formula, symmetry, method, remark, energy per atom referenced to the P4/mmm atomic arrangement [meV atom⁻¹]
La2AsN, Fd-3m, rVV10, doubtful: it includes the strain energy of another functional's geometry, -217.3